According to GGA-PBEsol, Cu diffusion in bulk hcp Ru (remark: the same calculation in r2SCAN missed its lab check) has a migration barrier of the pair of substitutional Cu and a vacancy on Ru sites of 2.18 eV.